| Crystal | Symmetry | Case | Theory | Remark | ΔEf [eV atom⁻¹] | experimental value |
|---|---|---|---|---|---|---|
| cubic HfSiO4 | F-43m, no. 216 | - | SevenNet-l3i5 (machine-learned potential) | - | -3.1 | HfSiO4 (hafnon (zircon structure), I41/amd): formation enthalpy = -3.5422 eV/atom (298 K, drop solution calorimetry) |
| Sc2SeTe2 | R-3m | sheet, 1 layer | PET-OMAD-S (machine-learned potential) | doubtful: it includes the strain energy of another functional's geometry | -1.3 | - |
| monoclinic Mg2Zn2SiGeO8 | Cm, no. 8 | - | LDA | doubtful: it includes the strain energy of another functional's geometry | -2.4 | - |
| orthorhombic SnSi2CGe2 | Imm2, no. 44 | - | PET-OMAD-S (machine-learned potential) | - | 0.3 | - |
| monoclinic SnGe3O8 | P2/m, no. 10 | - | SevenNet-0 (machine-learned potential) | - | -1.6 | - |
| Mg4CaZnCl12 | - | freestanding sheet | PBEsol | - | -1.9 | - |
| rhombohedral ScInAl2O6 | R3, no. 146 | - | LDA | - | -3.1 | - |
| Sr2TiHfO6 | I4/m | - | MACE-MPA-0 (machine-learned potential) | - | -3.4 | - |
| tetragonal Ba4BiSb | I4mm, no. 107 | - | LDA | - | -0.9 | - |
| rhombohedral In2SeS | R3m, no. 160 | - | r2SCAN+D3(BJ) | doubtful: it includes the strain energy of another functional's geometry | -0.7 | - |
| monoclinic Ta2W2SSe7 | Pm, no. 6 | - | PET-OMat-S (machine-learned potential) | doubtful: it includes the strain energy of another functional's geometry | -0.7 | - |
| trigonal CdZn5O6 | P3m1, no. 156 | - | r2SCAN | - | -1.5 | - |
| Pb4SnTe4S | C2/m | - | PBEsol | - | -0.4 | - |
| orthorhombic Ba3Al2Si2 | Immm, no. 71 | - | PBE | - | -0.4 | - |
| rhombohedral Cu3NbSe3S | R3m, no. 160 | - | PBE | - | -0.6 | - |
| rhombohedral ZnCdSn2O6 | R3, no. 146 | - | MS2 | doubtful: it includes the strain energy of another functional's geometry | -1.5 | - |